Simulation summary

With the study of adsorption in HSE06+D4 (starting from r²SCAN's structures), we obtain for the tetragonal Gd1 K1 Na1 Nb1 O5(1 1 1) surface [P4/nmm] an OH adsorption energy (HSE06+D4) of 1.08 eV.
Calculations on the orthorhombic N1 Si1 Zr3(0 1 0) surface [Cmcm] with the study of adsorption in HSE06+D4 (starting from r²SCAN's structures) yield an OH adsorption energy (HSE06+D4) of -2.675 eV.
Calculations on the (010) surface of LaTaO4 [Cmc21] with the study of adsorption in HSE06+D4 (starting from r²SCAN's structures) yield an OH adsorption energy (HSE06+D4) of 2.19 eV.
With the study of adsorption in HSE06+D4 (starting from r²SCAN's structures), we obtain for the zircon-type NbBO4(1 0 1) surface an OH adsorption energy (HSE06+D4) of 2.216 eV.
Calculations on a (1 1 0) slab of orthorhombic Y3VO6 (yttrium vanadium oxide) [Cmc2_1] (slab: large) with the study of adsorption in HSE06+D4 (starting from r²SCAN's structures) yield an OH adsorption energy (HSE06+D4) of -1.92 eV.